DFT results

When ZnFe3V2 (P4/mmm) is calculated with r²SCAN, the bulk elastic modulus is 131 GPa. When Zn2Ni5Sb (I4/mmm) is calculated with r²SCAN, the bulk elastic modulus is 177 GPa. We ran r²SCAN on V3SiC (Cmcm) and found that its bulk elastic modulus is 230 GPa. We ran r²SCAN on MoNi12Sn3 (P4/mmm) and found that its bulk elastic modulus is 198 GPa. When Hf2RhN2 (I4/mmm) is calculated with r²SCAN, the bulk elastic modulus is 269 GPa. We ran r²SCAN on Sn5As4S (I4/mmm) and found that its bulk elastic modulus is 68 GPa. When Sn4Ga3InBa2 (P-4m2) is calculated with r²SCAN, the bulk elastic modulus is 44 GPa. We ran r²SCAN+rVV10 on La8SbP3Te4 (R-3m) and found that its bulk elastic modulus is 66 GPa.